DFT-PBEsol predicts that MoPt2 (Immm) has a polycrystalline transverse sound velocity of 2.938 km s⁻¹ and a Debye temperature from elastic constants of 396.6 K.